Calculated properties

BuNH2 adsorbed on bare Cu(111), coverage 1.14 per nm², intact
functional: vdW-DF2
shortest bond from adsorbate N to surface Cu: 2.23 Å